crystal, symmetry, system, method, result
calcium hydride iodide (CaHI), No. 129, -, r2SCAN+rVV10, mean Ca on-site force constant 80 N/m; mean H on-site force constant 48 N/m; mean I on-site force constant 52 N/m
Sr4Ta2O9, No. 176, negative charge carriers (e⁻), r2SCAN + SOC, Seebeck coefficient S at room temperature and doping concentration 1e+18 cm⁻³ -510 uV/K; Seebeck coefficient S at room temperature and doping concentration 1e+19 cm⁻³ -314 uV/K; Seebeck coefficient S at room temperature and doping concentration 1e+20 cm⁻³ -140 uV/K; Seebeck coefficient S at room temperature and doping concentration 1e+21 cm⁻³ -50 uV/K